{"compound": "tetragonal O4TiZn2", "system": "Ga_Ti defect, site fraction 1/4", "method": "SCAN+rVV10", "remark": "doubtful: the moment doesn't fit the electron count, so bands are partly filled on this k-mesh", "net spin magnetisation per cell [μ_B]": 0.556, "maximum site-projected spin moment [μ_B]": 0.120}
{"compound": "Mg-Zr-Rh compound Mg2ZrRh", "space_group": "#139", "system": "(100) slab, film 8.6 angstroms in thickness", "method": "r2SCAN", "theoretical bandgap [eV]": 0.00}
{"compound": "ordered Mg0.75Hg0.25Se", "space_group": "#215", "system": "Sb_Se defect, site fraction 1/16", "method": "MACE-MPA-0 (machine-learned potential)", "substitution energy E_sub [eV]": 2.30}
{"compound": "Mg-Zr-Zn compound Mg2Zr2Zn", "system": "(001)-cut slab, ~10 Å thick, indexed on the ordered crystal's axes, outermost Mg replaced by Hg", "method": "vdW-DF2", "average DOS within approximately ±0.2 eV of the Fermi level [states/eV per atom]": 0.924}
{"compound": "As5B2Ga2In", "space_group": "#8", "system": "Va_As[0] defect (site 3 of 5), 30-atom host supercell", "method": "r2SCAN", "mean radial displacement of the defect's first coordination shell (positive outward) [Å]": 0.274, "maximum host-atom displacement [Å]": 0.634}
{"compound": "Sc4PtNi2Au", "space_group": "R-3m", "system": "(11-20) surface, 6.8 Å film", "method": "r2SCAN+rVV10", "remark": "doubtful: it includes the strain energy of another functional's geometry", "surface energy σ [J/m2]": 1.52}
{"compound": "YNiAu", "space_group": "P21/c", "system": "(001) surface, 6.8 Å film", "method": "PBEsol", "average DOS within approximately ±0.2 eV of the Fermi level [states/eV per atom]": 0.657}
{"compound": "In2MnZnF6 (indium manganese zinc fluoride)", "space_group": "#225", "method": "PBEsol", "theoretical widest gap in the density of states around E_F [eV]": 1.491, "theoretical E_LUMO − E_HOMO [eV]": 1.491}
{"compound": "Ni-Au-Cu-Sn compound NiAu2CuSn2", "space_group": "#71", "system": "(100) slab, film 7.9 angstroms in thickness", "method": "SevenNet-l3i5 (machine-learned potential)", "surface energy σ [J/m2]": 0.69}
{"compound": "HgIn4Sb4Se", "space_group": "#8", "method": "PBEsol", "cell volume per atom [Å³ per atom]": 33.7}
{"compound": "(110)-oriented Mg2O8Si3 surface", "space_group": "#12", "system": "film 4.7 angstroms in thickness", "method": "HISS", "E_vac − E_CBM [eV]": 2.77}
{"compound": "CaPdAgSi2 (calcium palladium silver silicide)", "space_group": "#119", "system": "(100) slab, film 8.4 angstroms in thickness", "method": "rMS-RPBEl", "remark": "doubtful", "average DOS within approximately ±0.2 eV of the Fermi level [states/eV per atom]": 0.479}